Calculated properties

formula	symmetry	case	theory	remark	result	lab value
tetragonal Sr$_{2}$Y$_{4}$Bi$_{3}$O$_{4}$Te	P4/mmm	-	r2SCAN, for the best-conducting or the mean polarisation	-	energy of the lowest plasmon for the best-conducting or the mean polarisation 2.09 eV	-
K2Cu3S2Cl	R-3m	-	HSE06	-	calculated band gap 2.57 eV	-
tetragonal Ba$_{2}$Mg$_{2}$TiP$_{4}$	P4$_{2}$/mcm	-	r2SCAN+rVV10	-	volume 25.5 Å³ per atom	-
Ti6AlC4	Cmcm	-	r2SCAN	-	plasma energy in r2SCAN 3.16 eV; resistivity at 300 K of a square wire 8 nm wide in r2SCAN 31.3 μΩ cm; phonon-limited resistivity at 77 K by Ziman's formula 1.88 μΩ cm; Drude lifetime of the electrons at 300 K in r2SCAN 16.8 fs; rise of the phonon-limited resistivity with temperature at 300 K in r2SCAN 0.465 % per K; ratio of the highest to the lowest resistivity by direction in r2SCAN 2.08	-
monoclinic Ag$_{2}$PdO$_{3}$	Cm	-	r2SCAN	-	formation energy -0.32 eV per atom	-
cubic ordered Sn$_{0.5}$Si$_{0.5}$	F-43m	-	HSE06	-	calculated least direct gap 1.32 eV; calculated band gap with spin-orbit coupling 0.97 eV; density 4.49 g/cm³; energy above competing phases 146 meV/atom	-
orthorhombic La$_{2}$Pd$_{3}$Si$_{5}$	Ibam	-	r2SCAN, for the best-conducting or the mean polarisation	above a zero of ε1 at 1.58 eV that is too damped to count	energy of the lowest plasmon for the best-conducting or the mean polarisation 15.39 eV	-
Zr2O	Pnnm	(201) surface	r2SCAN	-	surface energy 1.95 J/m²	-
tetragonal Zr$_{4}$N$_{3}$	I4/mmm	-	anisotropic Eliashberg theory in r2SCAN	-	superconducting temperature by anisotropic Eliashberg theory in r2SCAN 8.1 K	-
tetragonal Mg$_{4}$VO$_{5}$	I4/m	(001) facet	r2SCAN+U	-	surface energy 1.15 J/m²	-
rhombohedral TlPb$_{6}$BiNiSi$_{6}$O$_{21}$	R-3	-	HSE06	-	calculated band gap 3.66 eV	-
rhombohedral CuAlO$_{2}$	R-3m	temperature: 300	Boltzmann equation in PET-MAD, on a structure that the potential relaxed and DFT didn't	-	mean lattice thermal conductivity at 300 K by the Boltzmann equation in a learned potential 59.76 W/(m K); lattice thermal conductivity in its best direction at 300 K by the Boltzmann equation in a learned potential 77.26 W/(m K); lattice thermal conductivity in its worst direction at 300 K by the Boltzmann equation in a learned potential 51.00 W/(m K); ratio of the best direction's lattice thermal conductivity to the worst's at 300 K by the Boltzmann equation in a learned potential 1.51; mean lattice thermal conductivity with one isotope of each element at 300 K by the Boltzmann equation in a learned potential 60.82 W/(m K); mean width of the phonons, as a share of their frequency, at 300 K by the Boltzmann equation in a learned potential 1.18 %	thermal conductivity = 3.5 W/(m K) (delafossite, 298 K, bulk material)
CoGa2O4	Fd-3m	-	HSE06	-	calculated least direct gap 3.74 eV; calculated band gap with spin-orbit coupling 3.57 eV	band gap = 3.55 eV (spinel)
orthorhombic FePt$_{2}$SbO$_{8}$	Cmmm	temperature: 300	Boltzmann equation in PET-OMat, on a structure that the potential relaxed and DFT didn't	-	share of the lattice thermal conductivity that is tunnelling between modes at 300 K by the Boltzmann equation in a learned potential 1.40 %; share of the heat-carrying phonons' scattering that is by four-phonon collisions at 300 K by the Boltzmann equation in a learned potential 17.8 %; free path beyond which half of the heat is carried at 300 K by the Boltzmann equation in a learned potential 52.7 nm; lattice thermal conductivity along a at 300 K by the Boltzmann equation in a learned potential 16.30 W/(m K); lattice thermal conductivity along b at 300 K by the Boltzmann equation in a learned potential 16.47 W/(m K); lattice thermal conductivity along c at 300 K by the Boltzmann equation in a learned potential 40.80 W/(m K)	-
tetragonal Ba$_{2}$Ca$_{2}$Zn$_{3}$As$_{3}$F$_{5}$	P4/nmm	-	HSE06	-	calculated band gap 0.70 eV	-
triclinic Ca$_{3}$SiO$_{4}$Br$_{2}$	P-1	-	HSE06	-	calculated band gap 5.85 eV	-
trigonal Ta$_{2}$Nb$_{2}$V$_{7}$Ge	P3m1	-	r2SCAN	-	magnetic moment 0.00 μB per atom	-
monoclinic Li$_{5}$MgAg$_{5}$Sb$_{4}$	Pm	-	r2SCAN	-	formation energy -0.37 eV per atom	-
hexagonal TmZr$_{2}$Te$_{3}$	P-62m	-	r2SCAN+rVV10	4f moments left out	magnetic moment 0.00 μB per atom	-
monoclinic Rb$_{3}$Ca$_{2}$VMo$_{2}$O$_{12}$	C2/c	-	DD-RSH-CAM with spin-orbit coupling	-	calculated band gap 7.30 eV	-
tetragonal PdPb$_{2}$Bi$_{2}$	P4/nmm	-	anisotropic Eliashberg theory in r2SCAN	-	superconducting temperature by anisotropic Eliashberg theory in r2SCAN 6.0 K	-
Bi3Sb4	R-3m	(10-17) surface	r2SCAN+D4	-	work function 3.96 eV	-
hexagonal PbAs	P6$_{3}$/mmc	-	LDA	-	formation energy 0.10 eV per atom	-
tetragonal HfMoN	P4/nmm	-	r2SCAN	-	shear modulus 157 GPa; Young's modulus 395 GPa	-
trigonal CoNi$_{2}$Si$_{6}$	P-3m1	-	r2SCAN	-	bulk modulus 182 GPa	-
tetragonal Ni$_{4}$MoO$_{5}$	I4/m	-	r2SCAN+U	-	formation energy -1.11 eV per atom	-
hexagonal LiRu$_{9}$Pd$_{2}$	P-6m2	-	r2SCAN	-	volume 13.7 Å³ per atom	-
orthorhombic TiGeSi	Fdd2	-	r2SCAN	-	magnetic moment 0.00 μB per atom	-
tetragonal PtS	P4$_{2}$/m	(101) facet	r2SCAN	-	surface energy 1.14 J/m²	-
cubic HfFe	Pm-3m	-	r2SCAN	-	largest atomic moment 0.85 μB; magnetisation 0.00 T; size of the spin polarisation at Fermi level 0.00 %; lead of parallel spins over the best other order -10 meV per magnetic atom	-
rhombohedral Pt$_{3}$Tl$_{2}$Se$_{2}$	R-3m	-	r2SCAN	-	magnetic moment 0.00 μB per atom	-
tetragonal Hf$_{11}$Fe$_{25}$Ge$_{12}$	P4/mmm	-	r2SCAN	-	density 11.25 g/cm³; energy above competing phases 281 meV/atom; cohesive energy 4.97 eV/atom; states at Fermi level 0.16 per eV per atom	-